We ran optB88-vdW//r2SCAN+rVV10 on the reaction O-[C2H6ClSi]* + MoO2Cl2 → O-MoOCl2(O[C2H6ClSi])* at a full inhibitor layer of dichlorodimethylsilane (bound by SiMe2Cl2 + H* → SiC2H6Cl* + HCl; 2.8 per nm²), less one molecule per cell, on amorphous SiO$_2$ with 4.1 OH/nm² (slab cell with a surface area of 1.45 nm²) (remark: not checked against measurements; one patch of a glass that a learned potential made; the slab has a lower form) and found that its reaction energy from the separated reactants to the adsorbed products is -0.54 eV.
We ran B3LYP-D4/C-PCM with no outer waters on [WO$_2$F$_2$(OH)$_2$]²⁻ in aqueous solution (distorted octahedron, spin multiplicity 1) and found that its O–H bond length for the most positively charged H is 0.969 Å, its vibrational zero-point energy is 93.6 kJ mol⁻¹ and its coordination number of the W center is 6.
We ran B2GP-PLYP-D3(BJ)//ωB97X-D3(BJ) on the gas-phase dissociative ionization e⁻ + Zr(vinyl)(OMe)3 → Zr(OMe)3⁺ + C2H3 + 2 e⁻ (remark: not checked against measurements) and found that its thermochemical onset at 0 K is 9.29 eV.
We ran RPBE ΔSCF on r2SCAN+rVV10 geometries on a surface Ti atom (bonded to 5 N and H; 0.1 Å below the adsorbate-free surface's top heavy atom) beside intact adsorbed Ta(NMe2)5 on clean TiN(100) (0.86 nm⁻² coverage) (remark: its lab check passed, but had no case like this) and found that its Ti 2p3/2 CLS relative to the substrate component is -0.02 eV.